Simulation summary

- monoclinic VK3O3 in C2/m: r2SCAN+U largest atomic magnetic moment 1.27 Bohr magnetons, saturation magnetic polarisation Js 0.00 T, magnetic energy difference ΔE = E_other − EFM (lowest-energy other order) -32 meV per magnetic atom
- orthorhombic Ti9Co2MgI6 in Pmm2: r²SCAN (remark: the magnetic order is undecided) largest atomic magnetic moment 1.64 Bohr magnetons, saturation magnetic polarisation Js 0.06 T, Fermi-level spin polarization magnitude 2 %, magnetic energy difference ΔE = E_other − EFM (lowest-energy other order) 0.0 meV per magnetic atom
- Sm8Bi in I4/mmm: r2SCAN+rVV10 (remark: 4f moments left out; the magnetic order is undecided) largest atomic magnetic moment 0.26 Bohr magnetons, saturation magnetic polarisation Js 0.02 T, Fermi-level spin polarization magnitude 4 %
- tetragonal AlCa2O4 in I4/mmm: r²SCAN largest atomic magnetic moment 0.25 Bohr magnetons, saturation magnetic polarisation Js 0.15 T, Fermi-level spin polarization magnitude 96 %, magnetic energy difference ΔE = E_other − EFM (lowest-energy other order) 10 meV per magnetic atom
- hexagonal VO in P6_3/mmc: HSE largest atomic magnetic moment 2.10 Bohr magnetons, saturation magnetic polarisation Js 0.00 T
- Fe3Al4Ti9N16 in P3m1: r²SCAN largest atomic magnetic moment 3.16 Bohr magnetons, saturation magnetic polarisation Js 0.00 T, Fermi-level spin polarization magnitude 0.00 %, magnetic energy difference ΔE = E_other − EFM (lowest-energy other order) -188 meV per magnetic atom
- orthorhombic Pd3Cu2O5 in Cccm: r2SCAN+U largest atomic magnetic moment 0.64 Bohr magnetons, saturation magnetic polarisation Js 0.00 T, magnetic energy difference ΔE = E_other − EFM (lowest-energy other order) -34 meV per magnetic atom
- orthorhombic Fe10MnTa9Sb10 in Pmm2: r²SCAN (remark: the magnetic order is undecided) largest atomic magnetic moment 3.11 Bohr magnetons, saturation magnetic polarisation Js 0.05 T, Fermi-level spin polarization magnitude 94 %, magnetic energy difference ΔE = E_other − EFM (lowest-energy other order) -73 meV per magnetic atom
- monoclinic Ni3Hg2TeO8 in C2/m: r2SCAN+U largest atomic magnetic moment 1.69 Bohr magnetons, saturation magnetic polarisation Js 0.00 T, magnetic energy difference ΔE = E_other − EFM (lowest-energy other order) -4 meV per magnetic atom
- rhombohedral WTiZnLiO6 in R3: r2SCAN+rVV10 largest atomic magnetic moment 0.30 Bohr magnetons, saturation magnetic polarisation Js 0.11 T, magnetic energy difference ΔE = E_other − EFM (lowest-energy other order) 4 meV per magnetic atom
- rhombohedral Ni2ZnSeO6 in R-3: r2SCAN+U largest atomic magnetic moment 1.66 Bohr magnetons, saturation magnetic polarisation Js 0.00 T, magnetic energy difference ΔE = E_other − EFM (lowest-energy other order) -3.1 meV per magnetic atom
- Sc3Zr2 in Cmcm: r2SCAN+rVV10 (remark: the magnetic order is undecided) largest atomic magnetic moment 0.08 Bohr magnetons, saturation magnetic polarisation Js 0.05 T, Fermi-level spin polarization magnitude 11 %, magnetic energy difference ΔE = E_other − EFM (lowest-energy other order) 1 meV per magnetic atom
- tetragonal AlCo4FeMnSi in P4/mmm: r²SCAN largest atomic magnetic moment 3.07 Bohr magnetons, saturation magnetic polarisation Js 1.32 T, Fermi-level spin polarization magnitude 99 %, magnetic energy difference ΔE = E_other − EFM (lowest-energy other order) 108 meV per magnetic atom
- hexagonal Fe2CuKO4 in P-6m2: r2SCAN+U largest atomic magnetic moment 4.01 Bohr magnetons, saturation magnetic polarisation Js 0.00 T, magnetic energy difference ΔE = E_other − EFM (lowest-energy other order) -4 meV per magnetic atom
- tetragonal RuAgO4 in I4_1/a: r²SCAN largest atomic magnetic moment 0.10 Bohr magnetons, saturation magnetic polarisation Js 0.03 T
- Er3Ru4Al12 in P63/mmc: r²SCAN (remark: 4f moments left out; the magnetic order is undecided) largest atomic magnetic moment 0.05 Bohr magnetons, saturation magnetic polarisation Js 0.03 T, Fermi-level spin polarization magnitude 1 %
- orthorhombic NiKO2 in Pbca: r2SCAN+U largest atomic magnetic moment 1.81 Bohr magnetons, saturation magnetic polarisation Js 0.00 T, magnetic energy difference ΔE = E_other − EFM (lowest-energy other order) -186.6 meV per magnetic atom
- hexagonal Mo5RuZn2Mg2N10 in P6_3/mmc: r²SCAN (remark: the magnetic order is undecided) largest atomic magnetic moment 0.66 Bohr magnetons, saturation magnetic polarisation Js 0.05 T, Fermi-level spin polarization magnitude 37 %, magnetic energy difference ΔE = E_other − EFM (lowest-energy other order) 0.0 meV per magnetic atom
- orthorhombic NiCsO2 in Cmce: r2SCAN+U largest atomic magnetic moment 1.78 Bohr magnetons, saturation magnetic polarisation Js 0.00 T, magnetic energy difference ΔE = E_other − EFM (lowest-energy other order) -138.9 meV per magnetic atom
- YAg3Pd3O8 in R-3m: r2SCAN+rVV10 largest atomic magnetic moment 0.22 Bohr magnetons, saturation magnetic polarisation Js 0.00 T, Fermi-level spin polarization magnitude 0.00 %, magnetic energy difference ΔE = E_other − EFM (lowest-energy other order) -11 meV per magnetic atom
- orthorhombic Cr2MgO4 in Cmcm: r2SCAN+U largest atomic magnetic moment 2.38 Bohr magnetons, saturation magnetic polarisation Js 0.00 T, magnetic energy difference ΔE = E_other − EFM (lowest-energy other order) -61 meV per magnetic atom; vs experiment: Cr2MgO4 (phase not stated): ordered moment = 2.63 μB (for Cr, 4.2 K)
- tetragonal NiPaC2 in P4/nmm: r²SCAN largest atomic magnetic moment 0.59 Bohr magnetons, saturation magnetic polarisation Js 0.00 T, Fermi-level spin polarization magnitude 0.00 %, magnetic energy difference ΔE = E_other − EFM (lowest-energy other order) -6.6 meV per magnetic atom
- orthorhombic VTaO4 in Cmmm: r2SCAN+U largest atomic magnetic moment 1.54 Bohr magnetons, saturation magnetic polarisation Js 0.00 T, magnetic energy difference ΔE = E_other − EFM (lowest-energy other order) -6 meV per magnetic atom
- cubic TaSnBa2O6 in Fm-3m: r²SCAN largest atomic magnetic moment 0.13 Bohr magnetons, saturation magnetic polarisation Js 0.00 T, magnetic energy difference ΔE = E_other − EFM (lowest-energy other order) -13 meV per magnetic atom
- CoTiTe in F-43m: r²SCAN (remark: the magnetic order is undecided) largest atomic magnetic moment 0.46 Bohr magnetons, saturation magnetic polarisation Js 0.14 T, Fermi-level spin polarization magnitude 42 %, magnetic energy difference ΔE = E_other − EFM (lowest-energy other order) 2 meV per magnetic atom
- Ni2Ir2Cu in C2/m: r2SCAN+rVV10 (remark: the magnetic order is undecided) largest atomic magnetic moment 0.56 Bohr magnetons, saturation magnetic polarisation Js 0.33 T, Fermi-level spin polarization magnitude 9 %, magnetic energy difference ΔE = E_other − EFM (lowest-energy other order) 4 meV per magnetic atom
- Rh2H in R-3m: r²SCAN (remark: the magnetic order is undecided) largest atomic magnetic moment 0.57 Bohr magnetons, saturation magnetic polarisation Js 0.51 T, Fermi-level spin polarization magnitude 25 %, magnetic energy difference ΔE = E_other − EFM (lowest-energy other order) 2 meV per magnetic atom
- trigonal AlFe4Mn3V2Si2 in P-3m1: r²SCAN largest atomic magnetic moment 2.53 Bohr magnetons, saturation magnetic polarisation Js 0.00 T, Fermi-level spin polarization magnitude 0.00 %, magnetic energy difference ΔE = E_other − EFM (lowest-energy other order) -7 meV per magnetic atom
- Mg3TiO4 in Pm-3m: r²SCAN largest atomic magnetic moment 1.19 Bohr magnetons, saturation magnetic polarisation Js 0.00 T, Fermi-level spin polarization magnitude 0.00 %, magnetic energy difference ΔE = E_other − EFM (lowest-energy other order) -48 meV per magnetic atom
- orthorhombic Al2Co7Fe2B8 in Immm: r²SCAN largest atomic magnetic moment 1.90 Bohr magnetons, saturation magnetic polarisation Js 0.00 T, Fermi-level spin polarization magnitude 0.00 %, magnetic energy difference ΔE = E_other − EFM (lowest-energy other order) -22 meV per magnetic atom
- Os3Al3Ge2 in P4/mmm: r²SCAN (remark: the magnetic order is undecided) largest atomic magnetic moment 0.64 Bohr magnetons, saturation magnetic polarisation Js 0.00 T, Fermi-level spin polarization magnitude 0.00 %, magnetic energy difference ΔE = E_other − EFM (lowest-energy other order) -2.5 meV per magnetic atom
- tetragonal PaThSbTe in P4/nmm: r²SCAN largest atomic magnetic moment 1.43 Bohr magnetons, saturation magnetic polarisation Js 0.00 T, Fermi-level spin polarization magnitude 0.00 %, magnetic energy difference ΔE = E_other − EFM (lowest-energy other order) -15 meV per magnetic atom